PBEsol gives Ho2O2Te (P-3m1) a theoretical density of 8.765 g/cm3, a nearest-neighbor distance averaged over all atoms of 2.441 Å, a unit-cell parameter a of 3.801 Å, a c of 7.410 Å and a Te-site bond length averaged over the 6 nearest neighbours of 3.191 Å.